DFT results

crystal & space group & functional & result \\
\hline
HfVSi & P4/nmm & DFT (r2SCAN) & average Bader volume of Hf 15.0 Å^3; average Bader volume of V 11.7 Å^3; average Bader volume of Si 20.8 Å^3 \\
Y$_3$O$_4$Cl & Cmcm & r2SCAN with spin–orbit coupling & r2SCAN band gap with spin-orbit coupling 4.85 eV \\
AlTi$_3$N$_2$ MAX phase & - & DFT (r2SCAN) & real part of the dielectric constant at a wavelength of 633 nm -2.1; imaginary part of the dielectric function at 633 nm 23 \\
ZrSeS & P6$_3$mc & r2SCAN+rVV10 & elastic shear modulus 21.1 GPa; elastic modulus 52.7 GPa; Poisson ratio (ν) 0.25; volumetric mass density 4.56 g/cm^3; bulk modulus B 27.8 GPa; universal anisotropic index 6.5 \\
Pd$_2$Zn & P-3m1 & DFT (r2SCAN) & V/N 14.4 Å3/atom \\
GdCr2Si2 & I4/mmm & DFT (r2SCAN) & imaginary part of the interband dielectric function at 3 eV 17; imaginary part of the interband dielectric function at 5 eV 7.6 \\
TaMn$_{12}$ & Fmm2 & DFT (r2SCAN) & saturation magnetic polarisation J$_s$ 0.16 T; P(E$_F$) 3 % \\
TlNbB$_2$O$_6$ & Pna2$_1$ & DFT (r2SCAN) & elastic constant C$_{11}$ 77.5 GPa; elastic constant C$_{12}$ 0.8 GPa; elastic constant C$_{13}$ 23.2 GPa; elastic constant C$_{22}$ 103 GPa; elastic constant C$_{23}$ 23.0 GPa; elastic constant C$_{33}$ 69.6 GPa \\